DFT results

We ran hybrid DFT (HSE06) on a Si atom (bonded to 1 F at 1.57 Å and 3 C at 1.83 to 1.88 Å; bonded to the added F; 0.7 Å into the 4H-SiC from the interface) at a Si dangling bond (backed by three C) with added F (charge +2; at the interface) in a stack of SiO$_2$ layer on the 4H-SiC(11-20) surface (remark: one small model of the interface; includes a wider rearrangement of the stack) and found that its q$_{IAO}$(Si) in the ground state is 1.37 e. When a Si atom (bonded to 1 H at 1.52 Å, 1 O at 1.72 Å and 3 Si at 2.36 to 2.44 Å; bonded to the added H; 0.4 Å into the Si from the interface) at interstitial H (charge -1; 0.1 Å into the Si from the interface) in a stack of SiO$_2$/Si(110) is calculated with hybrid DFT (HSE06) (remark: one small model of the interface), the q$_{IAO}$(Si) in the ground state is 0.48 e. We ran hybrid DFT (HSE06) on a Si atom (bonded to 3 Si at 2.30 to 2.32 Å; 0.0 Å from the defect's centre; 0.9 Å into the Si from the Si/SiO2 interface at the channel's upper face) at a Si dangling bond (backed by three Si, a centre of the Pb family) (charge 0; spin moment 1 μB; 0.9 Å into the Si from the Si/SiO2 interface at the channel's upper face) in a stack of HfO$_2$/SiO$_2$/(110) Si heterostructure (remark: one small model of the interface) and found that its q$_{IAO}$(Si) in the ground state is -0.09 e.